Simulation summary

Ti₃AlCN (P3̄m1) was studied in HISS, where its computed band gap Eg equals 0.00 eV.
wurtzite CdO (P63mc) (+2% uniaxial strain along [1-100]) was studied in PBE0, where its computed band gap Eg equals 1.75 eV. Experimentally, unstrained CdO (phase not stated) has a band gap of 0.84 eV (100 K, indirect, thermoreflectance).